Simulation summary

Formula, Symmetry, Method, Remark, Result
Mn2TeSe2, Immm, r²SCAN, -, lightness in the CIE L*a*b* color space 71; color coordinate a* -8; CIE b* 7; CIELAB chroma C* 10
Fe4Ru8Ga3Ge, "R-3m, #166", r²SCAN, -, volume scaling exponent of the magnetic moment 0.70; modulus of hydrostatic compression 238 GPa
Zr2CSb, "R-3m, #166", r²SCAN, -, average Bader charge of Zr 1.65 e; average Bader charge of C -2.23 e; average Bader charge of Sb -1.08 e
PrPm2N3, P-3m1, r2SCAN shifted to the HSE06 gap, 4f levels left out, calculated optical absorption onset relative to E_g 0.15 eV; direct-transition absorption onset at α = 10 × 10⁴ cm⁻¹ 0.80 eV; direct optical absorption coefficient α at λ = 589 nm 24 per μm; ideal solar cell efficiency for a 0.5 μm thick absorber with direct absorption only 17.0 %
Zr6CoSe2, "P-62m, #189", r²SCAN, -, "plasma frequency ω_p 3.14 eV; RMS Fermi velocity 3.70 ×10⁵ m/s; ρ_0 × λ 18.8 ×10⁻¹⁶ Ω m²; lowest Drude plasma frequency 1.77 eV; ω_p,max 4.82 eV; ρ_0λ along the best axis 8.16 ×10⁻¹⁶ Ω m²"
LiSr2SiO4F, "P21/m, #11", r²SCAN, -, second-order elastic constant C46 -2.6 GPa
Co8Si, "I4/mmm, #139", r²SCAN, -, interband part of Im ε(ω) at a photon energy of 3 eV 13; interband part of Im ε(ω) at a photon energy of 5 eV 5.5
SrMgOsO6, "P312, #149", r²SCAN, -, Os 5d PDOS per atom integrated over occupied states 4.6; Os 5d-band center vs. VBM (occupied states) -5.42 eV; O 2p PDOS per atom integrated over occupied states 4.9; O 2p-band center vs. VBM (occupied states) -1.90 eV
CsCdScO3, Cmcm, r²SCAN, -, Cs 5p PDOS per atom integrated over occupied states 5.9; Cs 5p-band center vs. VBM (occupied states) -7.01 eV; Cd 4d PDOS per atom integrated over occupied states 10; Cd 4d-band center vs. VBM (occupied states) -6.59 eV; Sc 3d PDOS per atom integrated over occupied states 1.3; Sc 3d-band center vs. VBM (occupied states) -1.93 eV
K3ScNp2O9, "P-3m1, #164", r²SCAN, -, nearest-neighbour bond length d(Np–O) 2.01 angstrom; nearest-neighbour bond length d(Sc–O) 2.12 angstrom; nearest-neighbour bond length d(K–O) 2.92 angstrom
CaPtNpO6, "P-31c, #163", r²SCAN, -, O NQCC (absolute value) 6.75 MHz; highest pure quadrupole resonance frequency of oxygen 1.95 MHz
Mg2Pt4B, "Cmmm, #65", r²SCAN, -, Fermi-level density of states g(E_F) in the presence of SOC 0.28 per eV per atom; cohesive energy E_c including the spin-orbit interaction 4.92 eV atom⁻¹